DFT results

Calculations on the (10-11) surface of Y2C electride [R-3m] (6.1 Å film) with PBEsol yield a γ_surf of 1.29 J/m^2.
Calculations on the Ti3Sb (101) surface [I4/mcm] (4.6 Å thick) with MS-PBEl (remark: doubtful: it includes the strain energy of another functional's geometry) yield a γ_surf of 1.45 J/m^2.
With PBEsol, we obtain for the ZrPt5Zn4 (110) surface [P4/mmm] (4.1 Å thick) a γ_surf of 1.76 J/m^2.
Calculations on the (11-20) surface of YScPd2Ga2 [P-3m1] (6.6 Å film) with HSE06 (remark: doubtful: it includes the strain energy of another functional's geometry) yield a γ_surf of 1.58 J/m^2.
Calculations on the BeCd3S4 (100) surface [I-42m] (5.6 Å thick) with r²SCAN+rVV10 yield a γ_surf of 1.30 J/m^2.
Calculations on the Pd2Au2Al (101) surface [I4/mmm] (8.6 Å thick) with PBEsol yield a γ_surf of 1.66 J/m^2.
With PBEsol, we obtain for the La2PtCuGe4 (010) surface [Amm2] (4.3 Å thick) a γ_surf of 1.17 J/m^2.
Calculations on the Co3PdNi2 (11-20) surface [P-6m2] (6.3 Å thick) with HSE06 (remark: doubtful: it includes the strain energy of another functional's geometry) yield a γ_surf of 1.05 J/m^2.
Calculations on the VAgAl2 (110) surface [P4/mmm] (9.7 Å thick) with r²SCAN+D3(BJ)-ATM yield a γ_surf of 1.78 J/m^2.
With LDA, we obtain for the CsO3 (010) surface [P21/c] (9.0 Å thick) (remark: doubtful: it includes the strain energy of another functional's geometry) a γ_surf of 0.20 J/m^2.
With r²SCAN, we obtain for the (110) surface of LaPt3Al2 [Cmcm] (12.7 Å film) a γ_surf of 1.58 J/m^2.
Calculations on the RhPt2Ni2Al5 (110) surface [P4/mmm] (4.2 Å thick) with HSEsol+SOC (remark: doubtful: it includes the strain energy of another functional's geometry) yield a γ_surf of 1.83 J/m^2.